* ZrIr$_3$(100) (Pm$\bar{3}$m)/BaCO$_3$(101) (Pnma) interface: r2SCAN+rVV10 (remark: this method failed a lab check: work of separation) work of separation W$_{sep}$ 1.23 J/m2
* BiOCl/PtTe$_2$ heterobilayer: r2SCAN+rVV10 (remark: unreliable, as it has next to no gap) E$_b$ 12.4 meV/Å², interfacial distance 3.54 Å, interface dipole barrier -0.0258 eV
* Mo$_3$Ge(100) (Pm$\bar{3}$n) contact on BiVO$_4$(010) (C2/c): r2SCAN+rVV10 with HSE06 band edges (remark: this method failed a lab check: a barrier's change between two metals on one substrate) φ$_{Bn}$ 0.294 eV, φ$_{Bp}$ 2.84 eV
* IrO$_2$(110)–1L-BiOI interface: r2SCAN+rVV10 (remark: the sheet didn't stay whole) work per unit area to rigidly separate the interface 0.709 J/m2, vertical separation d$_z$ at the interface 2.05 Å, contact work function 6.00 eV, vacuum level shift on adding the 2D layer -1.22 eV
* Sc$_6$Sn$_2$O (P$\bar{3}$m1, trigonal), partner: Mg(0001): GGA-PBEsol work of adhesion to Mg(0001) (PBEsol) 1.72 J/m2, wetting ratio W$_{ad}$/2γ with Mg(0001) (PBEsol) 1.372
* film of Ca$_2$Ge(011) (Pnma) on AlSb(110) (F$\bar{4}$3m): r2SCAN+rVV10 with HSE06 band edges valence-band edge of Ca$_2$Ge above that of AlSb 0.324 eV, conduction-band edge of Ca$_2$Ge above that of AlSb -0.535 eV
* CaHI(001) (P4/nmm)/NaBr(100) (Fm$\bar{3}$m) interface: r2SCAN+rVV10 work of separation W$_{sep}$ 0.262 J/m2, shortest interatomic distance across the interface 3.20 Å, potential step due to the interface dipole -0.158 eV
* interface of Hg$_{0.25}$Zn$_{0.625}$Cd$_{0.125}$S with ZnSe on GaAs(001): HSE06 with spin–orbit coupling conduction-band edge of ZnSe above that of Hg$_{0.25}$Zn$_{0.625}$Cd$_{0.125}$S 0.639 eV, valence-band edge of Hg$_{0.25}$Zn$_{0.625}$Cd$_{0.125}$S above that of ZnSe -0.386 eV, calculated energy gap of Hg$_{0.25}$Zn$_{0.625}$Cd$_{0.125}$S 2.07 eV, calculated energy gap of ZnSe 2.32 eV
* P21/m ZrS3(001) on I4/mmm Ca4Sb2O(001): r2SCAN+rVV10 work of separation W$_{sep}$ 0.443 J/m2, shortest interatomic distance across the interface 3.03 Å, potential step due to the interface dipole 0.683 eV
* V$_5$Si$_3$(100) (I4/mcm) contact on SrCaGe(100) (Pnma): r2SCAN+rVV10 with HSE06 band edges (remark: this method failed a lab check: a barrier's change between two metals on one substrate) φ$_{Bn}$ 0.232 eV, φ$_{Bp}$ 0.624 eV
* film of BaGeF$_6$(01$\bar{1}$2) (R$\bar{3}$m) on GaAsO$_4$(01$\bar{1}$2) (P3$_1$21): r2SCAN+rVV10 with HSE06 band edges valence-band edge of BaGeF$_6$ above that of GaAsO$_4$ -1.55 eV, conduction-band edge of BaGeF$_6$ above that of GaAsO$_4$ 1.70 eV
* MgGeP$_2$(110) (I$\bar{4}$2d)/ZrSe$_2$(0001) (P$\bar{3}$m1) interface: r2SCAN+rVV10 work of separation W$_{sep}$ 0.254 J/m2, shortest interatomic distance across the interface 2.93 Å, potential step due to the interface dipole -0.0487 eV
* LaS(100) (Fm$\bar{3}$m)/AlGaAs$_2$(100) (P$\bar{4}$m2) [zincblende (110)] interface: r2SCAN+rVV10 (remark: this method failed a lab check: work of separation) work of separation W$_{sep}$ 1.16 J/m2
* Ta$_5$B$_6$(111) (Cmmm)/SnS(100) (Pnma) interface: r2SCAN+rVV10 (remark: this method failed a lab check: work of separation) work of separation W$_{sep}$ 1.56 J/m2
* RuAl(100) (Pm$\bar{3}$m)/GeO$_2$(100) (P4$_2$/mnm) interface, lattice match 2: r2SCAN+rVV10 shortest interatomic distance across the interface 1.84 Å, potential step due to the interface dipole -2.93 eV
* NiAl(110)–1L-PtS$_2$ interface: r2SCAN+rVV10 with HSE06 band edges (remark: the sheet didn't stay whole; this method failed a lab check: a barrier's change between two contacts, against spectra) φ$_{Bn}$ 1.26 eV, φ$_{Bp}$ 1.39 eV
* ScAs(100) (Fm$\bar{3}$m)/ZrN(100) (Fm$\bar{3}$m) interface: r2SCAN+rVV10 work of separation W$_{sep}$ 1.24 J/m2, shortest interatomic distance across the interface 2.58 Å, contact potential difference Φ(ScAs) − Φ(ZrN) 2.15 eV
* Sn(100) (I4$_1$/amd)/ScSe(100) (Fm$\bar{3}$m) interface: r2SCAN+rVV10 work of separation W$_{sep}$ 1.13 J/m2, shortest interatomic distance across the interface 2.94 Å, contact potential difference Φ(Sn) − Φ(ScSe) 0.999 eV
* SrF$_2$(110) (Fm$\bar{3}$m)/SnO$_2$(110) (P4$_2$/mnm) interface, lattice match 2: r2SCAN+rVV10 work of separation W$_{sep}$ 1.05 J/m2, shortest interatomic distance across the interface 2.02 Å, potential step due to the interface dipole -2.52 eV
* Pm-3m YB6(110) on I-42d CuInS2(110): r2SCAN+rVV10 (remark: this method failed a lab check: work of separation) work of separation W$_{sep}$ 1.78 J/m2
* CaAg(001) (Cmcm)/InGaSb$_2$(100) (P$\bar{4}$m2) [zincblende (110)] interface: r2SCAN+rVV10 (remark: this method failed a lab check: work of separation) work of separation W$_{sep}$ 1.39 J/m2
* Tl$_2$ZrO$_3$ (P2$_1$/m, monoclinic): HSE calculated band gap E$_g$ 2.8 eV
* Rh(111) (Fm$\bar{3}$m)/HfO$_2$(101) (P4$_2$/nmc) interface: r2SCAN+rVV10 shortest interatomic distance across the interface 2.07 Å, potential step due to the interface dipole 0.210 eV
* R-3 MgPdF6(01-12) on P42/mnm SnO2(100): r2SCAN+rVV10 work of separation W$_{sep}$ 0.635 J/m2, shortest interatomic distance across the interface 2.09 Å, potential step due to the interface dipole 0.159 eV